First-principles data

PBEsol ΔSCF on HSE06 geometries run on commensurately strained Al0.25Ga0.75N on (0001) GaN, Al atom (bonded to 3 N at 1.87 to 1.90 Å; 1.9 Å from the defect's centre; 6.2 Å into the Al0.25Ga0.75N from the interface at the N face (000-1) of GaN) at an N vacancy (charge 0; spin moment 1 μB; 6.1 Å into the Al0.25Ga0.75N from the interface at the Ga face (0001) of GaN) in a stack (remark: atoms' shifts narrowly missed their lab check; one small model of the interface; the alloy is an ordered stand-in; the mean of any spin-split line; includes a move of the unpaired electrons, which photoemission may not show; the frozen core made Al's shifts 12% off in test molecules) finished: core-level Al 2p binding-energy shift (relative to the mean line inside the Al0.25Ga0.75N without the defect) = 0.03 eV
r2SCAN ΔSCF run on α-Al2O3, pair made of oxygen-site nitrogen and an interstitial copper atom (N_O–Cu_i), charge 0, atom: Al with 5 O at 1.83 to 2.17 Å and 1 N at 1.85 Å, 1.9 Å from the defect (remark: such values missed their lab check, which had only other elements) finished: core-level Al 2p binding-energy shift (relative to the perfect crystal) = -0.53 eV, initial-state part of the Al 2p shift (relative to the perfect crystal) = -0.40 eV, final-state (screening) part of the Al 2p shift (relative to the perfect crystal) = -0.13 eV
PBEsol ΔSCF on HSE06 geometries run on Al2O3/cation-terminated In0.5Ga0.5As(001), Al atom (bonded to 4 O at 1.75 to 1.79 Å; 1.9 Å from the defect's centre; 3.3 Å into the amorphous Al2O3 from the interface) at an O vacancy (charge 0; 1.7 Å into the amorphous Al2O3 from the interface) in a stack (remark: atoms' shifts narrowly missed their lab check; one small model of the interface; the alloy is an ordered stand-in; includes a wider rearrangement of the stack; its carriers may lie in a trap of the stack's own; the frozen core made Al's shifts 12% off in test molecules) finished: core-level Al 2p binding-energy shift (relative to the mean line inside the amorphous Al2O3 without the defect) = 0.50 eV, initial-state part of the Al 2p shift (relative to the mean line inside the amorphous Al2O3 without the defect) = 0.54 eV, final-state (screening) part of the Al 2p shift (relative to the mean line inside the amorphous Al2O3 without the defect) = -0.04 eV
PBEsol ΔSCF on HSE06 geometries run on amorphous In3GaZn2O8 with an amorphous Al2O3 overlayer, Al atom (bonded to 5 O at 1.79 to 1.94 Å; 2.3 Å from the defect's centre; 5.5 Å into the amorphous Al2O3 from the other interface) at an O vacancy (charge 0; 4.2 Å into the amorphous Al2O3 from the interface) in a stack (remark: atoms' shifts narrowly missed their lab check; one small model of the interface; the frozen core made Al's shifts 12% off in test molecules) finished: core-level Al 2p binding-energy shift (relative to the mean line inside the amorphous Al2O3 without the defect) = -0.02 eV, initial-state part of the Al 2p shift (relative to the mean line inside the amorphous Al2O3 without the defect) = 0.14 eV, final-state (screening) part of the Al 2p shift (relative to the mean line inside the amorphous Al2O3 without the defect) = -0.16 eV